First-principles data

At the DFT-PBEsol level, HfO₄Sn (C2/c, #15) (+1.5% biaxial (100) strain at constant perpendicular cell length) shows a lowest zone-centre optic mode frequency (negative when imaginary) of 97.99 cm-1, a direction-averaged optical dielectric constant of 5.088 and a n_avg (long-wavelength limit, mean over directions) of 2.256.
At the DFT-PBEsol level, ZrTiAg (I4mm) (+1% uniaxial strain along [100]) shows a lowest zone-centre optic mode frequency (negative when imaginary) of 125.4 cm-1.
At the DFT-PBEsol level, Ba3SnO4 (I4/mmm) shows a lowest zone-centre optic mode frequency (negative when imaginary) of -329.3 cm-1.
At the DFT-PBEsol level, AgNiSc₂ (P4/mmm, #123) shows a lowest zone-centre optic mode frequency (negative when imaginary) of 105.8 cm-1, a phonon-induced electrical resistivity parallel to the basal plane at room temperature of 19.53 μΩ cm, a phonon-limited electrical resistivity ρc at room temperature of 21.31 μΩ cm, a total EPC strength λ of 0.450 and an electron mean free path λ (300 K) of 4.717 nm.
According to DFT-PBEsol, KNa3Se2 (P-4m2) has a lowest zone-centre optic mode frequency (negative when imaginary) of 73.84 cm-1, an average lattice thermal conductivity at room temperature of 1.087 W/(m K), an in-plane (⊥ c) lattice thermal conductivity at room temperature of 1.158 W/(m K), a lattice thermal conductivity in the c direction at room temperature of 0.944 W/(m K) and an average lattice thermal conductivity of the isotopically pure crystal at room temperature of 1.090 W/(m K).
According to DFT-r2SCAN, Hg₄Se₅TeZn₂ (P3m1, #156) has a lowest zone-centre optic mode frequency (negative when imaginary) of 16.34 cm-1.
At the DFT-PBEsol level, HfNbSn (I4mm) shows a lowest zone-centre optic mode frequency (negative when imaginary) of 148.0 cm-1, a phonon-induced electrical resistivity parallel to the basal plane at room temperature of 59.01 μΩ cm, a phonon-limited electrical resistivity ρc at room temperature of 38.15 μΩ cm, a total EPC strength λ of 0.472 and an electron mean free path λ (300 K) of 3.286 nm.
According to PET-OMAD-S (machine-learned potential), YGa4AlN6 (P3m1) has a lowest zone-centre optic mode frequency (negative when imaginary) of -29.14 cm-1.
According to DFT-r2SCAN, CsKMg₄P₄Rb₂ (I4mm, #107) has a lowest zone-centre optic mode frequency (negative when imaginary) of 64.29 cm-1, a direction-averaged optical dielectric constant of 5.529, a n_avg (long-wavelength limit, mean over directions) of 2.351 and a refractive index difference ne − no of -0.196.
According to SevenNet-0 (machine-learned potential), La2Pd2PSbO2 (P4mm) (remark: doubtful: it relaxed to a cell whose proportions differ from the given one's by over 8%) has a lowest zone-centre optic mode frequency (negative when imaginary) of 52.29 cm-1.
According to r²SCAN+D3(BJ), Cu₂O₃Si (Cmc2₁, #36) (+1.6% biaxial (100) strain at constant perpendicular cell length) has a lowest zone-centre optic mode frequency (negative when imaginary) of 58.24 cm-1.
At the DFT-HSE06 level, Au₂BaBi₂Ca (P3̄m1, #164) shows a lowest zone-centre optic mode frequency (negative when imaginary) of 27.27 cm-1.
At the DFT-PBEsol level, Au₂O₈Pb₅ (I4/mmm, #139) (cell parameters taken from Ba₅Au₂O₈) shows a lowest zone-centre optic mode frequency (negative when imaginary) of -56.55 cm-1.
According to DFT-PBEsol, BaLu₃ (P4/mmm, #123) has a lowest zone-centre optic mode frequency (negative when imaginary) of 20.08 cm-1.
At the DFT-r2SCAN level, Nb3FeRh2 (P4/mmm) (remark: doubtful) shows a lowest zone-centre optic mode frequency (negative when imaginary) of 68.68 cm-1.
At the DFT-PBEsol level, AsB₂P (P4̄m2, #115) (ε_biax = +1.5% in the (100) plane) shows a lowest zone-centre optic mode frequency (negative when imaginary) of 245.9 cm-1.
According to DFT-PBEsol, Sc2MnCo2Sn (P-3m1) has a lowest zone-centre optic mode frequency (negative when imaginary) of 123.5 cm-1.
According to PET-OMAD-S (machine-learned potential), NaLiTeO4 (I-4) (+0.8% uniaxial strain along [110]) has a lowest zone-centre optic mode frequency (negative when imaginary) of 143.8 cm-1.
At the DFT-r2SCAN level, KLuO₂ (P6₃/mmc, #194) (under +2.25% shear between [11̄00] and [112̄0]) shows a lowest zone-centre optic mode frequency (negative when imaginary) of 41.92 cm-1.
According to DFT-PBEsol, GeMg₂O₄Zn (Pmm2, #25) (cell parameters taken from Mg₂SnZnO₄) has a lowest zone-centre optic mode frequency (negative when imaginary) of -248.6 cm-1, a direction-averaged optical dielectric constant of 5.633 and a n_avg (long-wavelength limit, mean over directions) of 2.373.
At the DFT-PBEsol level, Ge₃Hg₄SiTe₄ (P3m1, #156) (ε_biax = -1.5% in the (0001) plane) shows a lowest zone-centre optic mode frequency (negative when imaginary) of 44.10 cm-1.
According to DFT-PBEsol, AsBi₄Ga₃In₂ (R3m, #160) (cell parameters taken from In₂Al₃AsBi₄) has a lowest zone-centre optic mode frequency (negative when imaginary) of 19.46 cm-1.
According to PET-OMat-S (machine-learned potential), L12 Pt3Sn (Pm-3m) (+2% biaxial strain in the (001) plane, other dimensions held) has a lowest zone-centre optic mode frequency (negative when imaginary) of 62.75 cm-1.
At the DFT-PBEsol level, Ga5AlP6 (C222) shows a lowest zone-centre optic mode frequency (negative when imaginary) of 95.46 cm-1, an average lattice thermal conductivity at room temperature of 53.87 W/(m K) and an average lattice thermal conductivity of the isotopically pure crystal at room temperature of 55.95 W/(m K).